First-principles data

A Ga atom (bonded to 4 O; 2.47 Å from the defect) at interstitial H (charge +1; as a hydroxyl; nearest metals Ga at 2.5 Å, Ga at 2.7 Å, In at 2.8 Å, Ga at 3.3 Å and Ga at 3.9 Å) in a-InGaZnO4 at a low density of 4.75 g/cm³ was studied in HSE06 on r²SCAN geometries (remark: such values missed their lab check; a learned potential made the glass; includes a lasting rearrangement of the glass), where its quadrupole interaction constant C_Q of the ⁷¹Ga nucleus equals 20.5 MHz.